Simulation summary

[r²SCAN molecular dynamics] free monolayer of h-BN, one impact of a neutral 5 eV Cl atom, incident along the normal, on a line that passes 0.71 Å from B at the top and 0.73 Å from N at the top, slab at 0 K, at the moment of the greatest force on the projectile (remark: one trajectory, not a mean): F_net on the projectile = 11.1 eV/Å, distance between the projectile and the nearest B atom = 1.67 Å, depth of the projectile relative to the highest host atom (positive below, negative above) = -1.54 Å, instantaneous projectile kinetic energy = 0.95 eV
[r²SCAN molecular dynamics] bare TiN(100) surface, one impact of a neutral 25 eV Cl atom, 0 K slab, normal-incidence trajectory whose line lies 1.08 Å from N at the top and 1.12 Å from Ti 0.2 Å under the top, taken at the projectile's force maximum (remark: one trajectory, not a mean): F_net on the projectile = 39.1 eV/Å, distance between the projectile and the nearest Ti atom = 1.57 Å, depth of the projectile relative to the highest host atom (positive below, negative above) = -0.89 Å
[r²SCAN molecular dynamics] GaN(0001) with three Cl for every four top Ga atoms, one impact of a neutral 15 eV Ar atom, incident at 0° to the surface normal, trajectory 1.42 Å from Cl (height 1.8 Å above the top) and 0.16 Å from Ga (depth 0.1 Å below the top), 0 K slab, snapshot at peak projectile force (remark: one trajectory, not a mean): F_net on the projectile = 11.4 eV/Å, distance between the projectile and the nearest Cl atom = 2.04 Å, depth of the projectile relative to the highest host atom (positive below, negative above) = -2.93 Å, instantaneous projectile kinetic energy = 8.54 eV
[r²SCAN molecular dynamics] H/Si(100)-(2×1) (two H per dimer, one on each atom), one impact of a neutral 5 eV H atom, vertical incidence, aimed 0.1 Å from the highest Si, line passing 0.58 Å from an H at z = +1.4 Å and 0.10 Å from an Si at z = 0 (z up from the top), slab 0 K, at the projectile's peak force (remark: one trajectory, not a mean): F_net on the projectile = 13.9 eV/Å, distance between the projectile and the nearest Si atom = 1.14 Å, depth of the projectile relative to the highest host atom (positive below, negative above) = -1.05 Å
[r²SCAN molecular dynamics] ML WSe2, one impact of a neutral 25 eV Ar atom, normal incidence, aimed 0.1 Å from the highest atom (Se), path passing 0.10 Å from Se at the top and 1.81 Å from W 1.7 Å below the top, slab at 0 K, at peak force on the projectile (remark: one trajectory, not a mean): F_net on the projectile = 47.9 eV/Å, distance between the projectile and the nearest Se atom = 1.57 Å, depth of the projectile relative to the highest host atom (positive below, negative above) = -1.39 Å, instantaneous projectile kinetic energy = 1.92 eV